HSE06 predicts that Cs5F4Cl in C2/m, #12 has a formation enthalpy of -2.6 eV atom⁻¹.

PET-OMAD-S (machine-learned potential) gives AgAlGeS4 in I-4, #82 (remark: without LO-TO splitting) a highest optical phonon frequency at Γ of 428 cm-1.